DFT results

W_Co substitution at the Σ11 (113)[1-10] STGB in CaF2-type CoSi2, solute coverage 1.07 atoms/nm² | r2SCAN | shortest W-Si distance 2.48 Å | shortest W-Co distance 2.76 Å | expansion normal to the boundary, relative to the clean one 0.07 Å
WSi2 (I4/mmm), C11b structure, in shear on (011) along [100], other stresses relaxed | r2SCAN (remark: past the first instability in r2SCAN) | shortest W-Si distance (among the unstrained crystal's neighbours, at the highest stress) 2.48 Å | longest W-Si distance (among the unstrained crystal's neighbours, at the highest stress) 2.96 Å | shortest Si-Si distance (among the unstrained crystal's neighbours, at the highest stress) 2.46 Å | longest Si-Si distance (among the unstrained crystal's neighbours, at the highest stress) 2.86 Å
W substituting for Ni at the (110) twin boundary in MnP-type NiSi, 1.47 solute atoms per nm² | r2SCAN | shortest W-Si distance 2.40 Å | shortest W-Ni distance 2.60 Å | Bader charge of the W solute 0.21 e | expansion normal to the boundary, relative to the clean one 0.07 Å